Simulation summary

aqueous-phase reaction between H<sub>2</sub>O and Si(GeH<sub>3</sub>)(OSiH<sub>3</sub>)<sub>3</sub> forming Si(OH)(OSiH<sub>3</sub>)<sub>3</sub> and GeH<sub>4</sub>, non-ionized species at 1 mol·L⁻¹ in pure water, solvent not modeled explicitly by LC-ωPBE-D3(BJ)/SMD//B3LYP-D4 (remark: checked against only a few measurements) -> ΔG of reaction (25 °C) -100.6 kJ/mol